| Formula | System | Theory | Remark | Adsorption energy for molecular (undissociated) adsorption, negative if favourable [eV] |
|---|---|---|---|---|
| a-SiO₂ with a surface OH coverage of 4.1 per nm² | MoCl5 adsorbed on a full inhibitor layer of (tert-butyl)(dimethylamino)dimethylsilane (bound by SiMe2(tBu)(NMe2) + H* → SiC6H15* + C2H7N; 2.1 per nm²), cell footprint 1.45 nm² | rev-vdW-DF2//r²SCAN+rVV10 | not checked against measurements; one patch of a glass that a learned potential made; the slab has a lower form | -0.65 |
| amorphous Al2O3 with 7.2 OH per nm² | (cyclopentadienyl)trimethoxohafnium adsorbed, 1.11 nm² cell | HSE06-D3(BJ)//r²SCAN+rVV10 | not checked against measurements; one patch of a glass that a learned potential made; the slab has a lower form | -1.97 |